Calculated properties

At the r2SCAN-D4//PBE0-D3(BJ) level, the gas-phase reaction TiEt3 → TiEt2 + Et shows a reaction enthalpy for bond cleavage at 298 K of 225.2 kJ mol⁻¹.
According to r2SCAN-D4//PBE0-D3(BJ), the gas-phase reaction AlMe2Cl(NMe3) → AlMe2Cl + NMe3 (remark: this method missed its lab check) has a reaction enthalpy for bond cleavage at 298 K of 132.3 kJ mol⁻¹.
According to PBE0-D3(BJ), the gas-phase reaction Ca(guan)2 → Ca(guan) + guan (guan: N,N'-diisopropyl-2-dimethylamidoguanidinato) (remark: not checked against measurements) has a reaction enthalpy for bond cleavage at 298 K of 405.7 kJ mol⁻¹ and a ΔS(298 K, 1 bar) for the reaction of 219 J/(mol K).
According to ωB97M-V//PBE0-D3(BJ), the gas-phase reaction TaCl2(OH)3 → TaCl(OH)3 + Cl has a reaction enthalpy for bond cleavage at 298 K of 412.8 kJ mol⁻¹, a Gibbs free energy change of the reaction at 298 K and 1 bar of 369 kJ mol⁻¹, a Gibbs free energy change of the reaction at 500 K and 1 bar of 337 kJ mol⁻¹ and a Gibbs free energy change of the reaction at 700 K and 1 bar of 306 kJ mol⁻¹.
At the PBE0-D3(BJ) level, the gas-phase reaction SnH3Et → SnH3 + Et shows a reaction enthalpy for bond cleavage at 298 K of 258.9 kJ mol⁻¹ and a ΔS(298 K, 1 bar) for the reaction of 171 J/(mol K).
At the PBE0-D3(BJ) level, the gas-phase reaction Ti(NMe2)3(StBu) → Ti(NMe2)3 + StBu (remark: not checked against measurements) shows a reaction enthalpy for bond cleavage at 298 K of 326.4 kJ mol⁻¹ and a ΔS(298 K, 1 bar) for the reaction of 193 J/(mol K).
According to ωB97M-V//PBE0-D3(BJ), the gas-phase reaction AsMe2(OiPr) → AsMe2 + OiPr (remark: not checked against measurements) has a reaction enthalpy for bond cleavage at 298 K of 303.1 kJ mol⁻¹, a Gibbs free energy change of the reaction at 298 K and 1 bar of 249 kJ mol⁻¹, a Gibbs free energy change of the reaction at 500 K and 1 bar of 211 kJ mol⁻¹ and a Gibbs free energy change of the reaction at 700 K and 1 bar of 173 kJ mol⁻¹.
At the PBE0-D3(BJ) level, the gas-phase reaction Cu(nacnac)(vtms) → Cu(nacnac) + SiMe3(vinyl) (nacnac: N,N'-dimethyl-2,4-pentanediiminato, vtms: vinyltrimethylsilane) (remark: this method missed its lab check) shows a reaction enthalpy for bond cleavage at 298 K of 146.6 kJ mol⁻¹ and a ΔS(298 K, 1 bar) for the reaction of 194 J/(mol K).
At the ωB97M(2)//PBE0-D3(BJ) level, the gas-phase reaction SnMe3Et → SnMe3 + Et shows a reaction enthalpy for bond cleavage at 298 K of 280.0 kJ mol⁻¹.
At the ωB97M(2)//PBE0-D3(BJ) level, the gas-phase reaction Ru(nacnac)3 → Ru(nacnac)2 + nacnac (nacnac: N,N'-dimethyl-2,4-pentanediiminato) (remark: not checked against measurements; a ground state's spin is unsure) shows a reaction enthalpy for bond cleavage at 298 K of 335.0 kJ mol⁻¹.
According to CCSD(T)//PBE0-D3(BJ), the gas-phase reaction SbCl3(C2H4) → SbCl3 + C2H4 (remark: not checked against measurements; a ligand is only loosely held) has a reaction enthalpy for bond cleavage at 298 K of 13.7 kJ mol⁻¹.
At the ωB97M(2)//PBE0-D3(BJ) level, the gas-phase reaction SiCpMe3 → SiCpMe2 + Me shows a reaction enthalpy for bond cleavage at 298 K of 392.2 kJ mol⁻¹.